formula & case & functional & remark & Ga 2p3/2 core ionization energy (relative to the vacuum level of the surface with no adsorbate, calibrated using one experimental peak) [eV] \\
\hline
bare (010) β-Ga2O3 & surface Ga atom (bonded to 3 O, and to F of the adsorbate; 0.1 Å below the adsorbate-free surface's top heavy atom; Ga-O 1.76 to 1.87 Å, Ga-adsorbate F 1.97 Å) beside reacted HF (split into F (on Ga) and H (on O)), 0.73 nm⁻² coverage & PBEsol ΔSCF on r2SCAN+rVV10 geometries & its lab check passed, but had no case like this; the surface is metastable, as it has a lower form; its calibration, in a metal, may not carry over; other products may be lower & 1123.19 \\
Si(100)-(2×1) with the dangling bond of every dimer atom saturated by one Br & Ga atom (in C2H6Ga; bonded to 2 C, and to Br of the surface) of reacted GaMe3 (split into C2H6BrGa (with Br from the slab, with no bond to the surface) and CH3 (on Si)), 0.85 nm⁻² coverage & HSE06 ΔSCF on r2SCAN+rVV10 geometries & its lab check passed, but had no case like this; its calibration, in a metal, may not carry over; other products may be lower & 1123.06 \\
clean (10-10) surface of GaN & surface Ga atom (bonded to 3 N, and to N of the adsorbate; level with the adsorbate-free surface's top heavy atom; Ga-N 1.86 to 1.96 Å, Ga-adsorbate N 2.01 Å) beside intact adsorbed Sn(NMe2)4, 1.01 nm⁻² coverage & r2SCAN ΔSCF on r2SCAN+rVV10 geometries & its lab check passed, but had no case like this; its calibration, in a metal, may not carry over & 1121.55 \\